Computed values

TiRu3Al2, (010) film, about 13 Å thick ({110} on the underlying cubic axes), with Ge for the outermost Al / DFT-r2SCAN / work function 4.63 eV